DFT results

1. Ge diffusion in bulk fcc Rh: DFT (r2SCAN) (remark: this method missed its lab check) activation energy of diffusion, Ea, with any defect formation energy included 3.08 eV